Computed values

Ce (space group Cmcm) / r2SCAN meta-GGA / volume magnetization μ0M 0.063 T / spin polarization at EF 11 %